compound  symmetry  case  theory  CRTA Seebeck coefficient α at 600 K for 10¹⁹ cm⁻³ electron doping [μV K⁻¹]  electron conductivity effective mass at 600 K and a carrier concentration of 10¹⁹ cm⁻³ [m_e]  Fermi surface complexity factor at an electron concentration of 10¹⁹ cm⁻³ and 600 K  n-type PF_max (600 K, τ = 10 fs) [μW/(cm K²)]  peak thermoelectric power factor (PF) for electrons along the most favorable axis at 600 K with a constant relaxation time of 10 fs [μW/(cm K²)]  peak σS² along the most favorable axis relative to σS² along the least favorable axis at equal n-type doping (600 K)
NaInBiSb₃  Pnma  temperature: 600, bands: hse06, doping: 19  Boltzmann transport at a constant relaxation time (r2SCAN's bands fitted to HSE06's, with spin-orbit coupling)  -316  0.30  2.9  22.1  43.9  14.9
Tl2CuCdScTe4  R3m  temperature: 600, bands: hse06, doping: 19  Boltzmann transport at a constant relaxation time (r2SCAN's bands fitted to HSE06's, with spin-orbit coupling)  -493  1.13  2.9  35.9  46.1  3.0
bismuth telluride  Fddd  temperature: 600, bands: hse06, doping: 19  Boltzmann transport at a constant relaxation time (r2SCAN's bands fitted to HSE06's, without spin-orbit coupling)  -298  0.10  10.5  34.7  99.2  1000
GeSbSe  Pnna  temperature: 600, bands: hse06, doping: 19  Boltzmann transport at a constant relaxation time (r2SCAN's bands fitted to HSE06's, with spin-orbit coupling)  -369  0.50  2.3  23.4  38.6  6.1
BiRhTe  P2₁3  temperature: 600, bands: hse06, doping: 19  Boltzmann transport at a constant relaxation time (r2SCAN's bands fitted to HSE06's, without spin-orbit coupling)  -137  0.84  3.5  48.7  48.7  1.0
Mg₃Cd₅Se₁₆  R3̄  temperature: 600, bands: hse06, doping: 19  Boltzmann transport at a constant relaxation time (r2SCAN's bands fitted to HSE06's, with spin-orbit coupling)  -466  0.78  3.7  36.5  38.1  1.1